{"formula": "ruthenium monoaluminide", "sg": "Pm-3m", "case": "P randomly substituted for Al, 6% of Al sites, equivalent to 2.8 per 100 total lattice sites, no thermal vibrations, isotropic average", "xc": "PBEsol + Kubo-Greenwood", "residual resistivity ρ_0 [uOhm cm]": 4.9, "residual resistivity per unit defect concentration [μΩ cm per % of sites]": 1.7}
{"formula": "dicobalt silicide", "sg": "Pnma", "case": "Co lattice sites left vacant at random, 3.1 per 100 lattice sites, i.e. 5% of the Co sublattice, ferromagnetic initialization, static lattice, directionally averaged, two-current model", "xc": "r²SCAN + Kubo-Greenwood on PBEsol geometries", "remark": "the extrapolation to zero broadening is over 20% unsure; may be somewhat high, as the method gives the perfect crystal a resistivity too; spin mixing could raise it; unreliable and perhaps mostly an artifact, as the method gives even the perfect crystal a sizable resistivity; the host has few or slow carriers, so it may be off severalfold; functionals differ widely on it; any ferromagnetism of this host is weak, and may not be real; this functional tends to overestimate metals' moments", "residual resistivity ρ_0 [uOhm cm]": 73.7, "residual resistivity per unit defect concentration [μΩ cm per % of sites]": 24}
{"formula": "Ir", "sg": "Fm-3m", "case": "randomly placed Ag atoms on Ir sites, 12.0 per 100 lattice sites, atoms at rest, averaged over directions", "xc": "PBEsol + Kubo-Greenwood", "residual resistivity ρ_0 [uOhm cm]": 37.2, "residual resistivity per unit defect concentration [μΩ cm per % of sites]": 3.1}
{"formula": "elemental tantalum", "sg": "Im-3m", "case": "Sn randomly substituted for Ta, 12.0 defects per 100 lattice sites, static lattice, directionally averaged", "xc": "PBEsol + Kubo-Greenwood", "residual resistivity ρ_0 [uOhm cm]": 78.9, "residual resistivity per unit defect concentration [μΩ cm per % of sites]": 6.6}
{"formula": "PtAl2 (amorphous)", "case": "simulated melt quench, clamped nuclei", "xc": "PBEsol + Kubo-Greenwood", "remark": "the same calculation in r2SCAN missed its lab check on glasses; a learned potential made the glass", "residual resistivity ρ_0 [uOhm cm]": 152}
{"formula": "Ru", "sg": "P63/mmc", "case": "randomly placed Pt atoms on Ru sites, 12.0 per 100 lattice sites, atoms at rest, averaged over directions", "xc": "LDA + Kubo-Greenwood on PBEsol geometries", "residual resistivity ρ_0 [uOhm cm]": 15.4, "residual resistivity per unit defect concentration [μΩ cm per % of sites]": 1.3}
{"formula": "NiSi", "sg": "Pnma", "case": "randomly placed Zn atoms on Si sites, 3.1 per 100 lattice sites, or 6% of the Si sites, atoms at rest, averaged over directions", "xc": "LDA + Kubo-Greenwood on PBEsol geometries", "remark": "over 15% unsure, as the sampled cells differ; the extrapolation to zero broadening is over 20% unsure", "residual resistivity ρ_0 [uOhm cm]": 12.2, "residual resistivity per unit defect concentration [μΩ cm per % of sites]": 3.9}
{"formula": "titanium monosilicide", "sg": "Pnma", "case": "site-exchange disorder, long-range order 0.75, with 1 for full order and 0 for random, initialized ferromagnetically, frozen ions, averaged over directions, 1/ρ = 1/ρ↑ + 1/ρ↓", "xc": "PBEsol + Kubo-Greenwood", "remark": "not checked against measurements; spin mixing could raise it; may be somewhat high, as the method gives the perfect crystal a resistivity too; the host has few or slow carriers, so it may be off severalfold; the lattice partly rebuilt itself on relaxing; a cell changed shape, which a film might not allow; relaxed without spin", "residual resistivity ρ_0 [uOhm cm]": 185}